We ran LDA on In5Y3N8 (space group No. 35) and found that its me* is 0.18 m_0. When Ag3ScF2Cl4 (space group I4/mmm) (on the lattice of Na3ScF2Cl4) is calculated with r2SCAN, the me* is 0.60 m_0. We ran LAK on SnMgSi2O7 (space group No. 5) and found that its me* is 0.45 m_0. When PbSbAsO6 (space group No. 163) (+2.4% biaxial strain in the (0001) plane, other dimensions held) is calculated with LDA, the me* is 0.35 m_0. We ran PBEsol on IrLiCs2C6N6 (space group No. 225) and found that its me* is 0.55 m_0. We ran r2SCAN on Pb2HfTiS6 (space group Pmm2) (remark: doubtful) and found that its me* is 0.76 m_0. When SnZrPb2O6 (space group No. 99) is calculated with revPBE, the me* is 0.38 m_0. When Tl2Y2S3O (space group Pm) (on the lattice of K2Y2S3O) is calculated with r2SCAN, the me* is 0.66 m_0.